Computed values

crystal; space group; functional; γ_surf [J/m2]
(210) B1 Cl1 Cu2 Se3 Zn1 surface; No. 31; r2SCAN meta-GGA; 0.28